Calculated properties

1. Cu6Ga6Zr [C2/m], neutral Cu_{Ga} defect (site 3 of 3), pure-element reservoirs, 26-atom supercell: MACE-MPA-0 (machine-learned potential) formation energy 0.51 eV
2. InYAl2N4 [P3m1], neutral In interstitial, under +3% of biaxial strain in the (0001) plane (on the ordered crystal's own axes), 32-atom cell, from the pure elements: PET-OMat-S (machine-learned potential) formation energy 4.12 eV
3. Pd8SSi2 [P-1], neutral Vac_{Pd} defect (13-fold site), pure-element reservoirs, 33-atom supercell: HSE06 (remark: doubtful: it includes the strain energy of another functional's geometry) formation energy 1.26 eV
4. AsGa8Sb7 [Amm2], neutral As_{Sb} defect (site 1 of 4), pure-element reservoirs, 32-atom supercell: PET-OMat-S (machine-learned potential) formation energy -0.23 eV
5. Ca2IrSr [Cmcm], neutral Vac_{Ir} defect, pure-element reservoirs, 24-atom supercell: PET-OMat-S (machine-learned potential) formation energy 1.10 eV
6. GaSi2Y2 [P4/mbm], neutral Vac_{Ga} defect, pure-element reservoirs, 30-atom supercell: r2SCAN formation energy 1.02 eV
7. willemite-II N4Si3, neutral Vac_{Si} defect, N-rich case, periodic cell with 28 atoms: PET-OMat-S (machine-learned potential) formation energy 7.61 eV
8. AsHfPTi [P63mc], neutral Vac_{As} defect, pure-element reservoirs, 32-atom supercell: HSE06 (remark: doubtful: it includes the strain energy of another functional's geometry) formation energy 3.77 eV